| formula | space group | method | result |
|---|---|---|---|
| Li8O16SSe3 | P2 | DFT-HSE06 | avg. NN distance at the S site (6 neighbors) 1.833 Å |
| Ir5MoRuTi | Pmm2 | PET-OMAD-S (machine-learned potential) | shear modulus (VRH average) 195.5 GPa; Hill-averaged Young's modulus 484.6 GPa; isotropic Poisson ratio (VRH) 0.239; polycrystalline longitudinal sound velocity 5.662 km/s; transverse elastic wave velocity in the polycrystal 3.315 km/s; Debye temperature Θ_D from the average sound velocity 453.3 K |
| Cd4GeSTe4 | I4mm | DFT-r2SCAN | volume 28 Å3/atom |
| BaCoO6PbU | I-4m2 | DFT-PBEsol | largest single-site spin moment (m_max) 0.934 Bohr magnetons |